DFT results

Within PBEsol, Zn substituting for Ni in CaNi2Si [P63/mmc] (1 in 16) is found to have a N(E) within ~0.4 eV of E_F of 0.532 states/eV per atom.
Within SCAN, the neutral B_i defect in Al12Nb [Im-3] (calculated in a cell of 26 atoms) is found to have a N(E) within ~0.4 eV of E_F of 0.360 states/eV per atom.
B substituting for N (site 1 of 3) in ZrTi4N5 [R-3m] (5% B) was studied in PBEsol, where its N(E) within ~0.4 eV of E_F equals 0.374 states/eV per atom.
Within PBEsol, Hf substituting for Nb (next to 3 C and 3 O) in Nb2CO [P-62m] (16.7% Hf) is found to have a N(E) within ~0.4 eV of E_F of 0.133 states/eV per atom.
Within r2SCAN, the neutral Zr_Hf defect in Zr4Hf [P-6m2] (calculated in a cell of 40 atoms) is found to have a N(E) within ~0.4 eV of E_F of 0.992 states/eV per atom.
Within LAK, Ta2Nb4CN2 [C2] is found to have a N(E) within ~0.4 eV of E_F of 0.324 states/eV per atom.
Within PBE, LaB6 [Pm-3m] (remark: doubtful) is found to have a N(E) within ~0.4 eV of E_F of 0.121 states/eV per atom.
Within GFN1-xTB (tight binding), a neutral Ge vacancy (site 2 of 9) in SnGe9 [Cm] (30-atom cell) is found to have a N(E) within ~0.4 eV of E_F of 0.331 states/eV per atom.
The Zr_Hf defect in D023 Al3Hf (12.5% Zr doping) was studied in rSCAN, where its N(E) within ~0.4 eV of E_F equals 0.250 states/eV per atom.
Sn5CdO6 [Pmm2] was studied in r2SCAN+D3(BJ), where its N(E) within ~0.4 eV of E_F equals 0.111 states/eV per atom.
Within revPBE, NiPtMnCo2Fe5 [Pm] is found to have a N(E) within ~0.4 eV of E_F of 0.907 states/eV per atom, a spin polarisation near the Fermi level of -52.30 % and a maximum atom-resolved spin moment of 2.933 μ_B.
Within PBEsol, CSi7 [R3] is found to have a N(E) within ~0.4 eV of E_F of 0.164 states/eV per atom.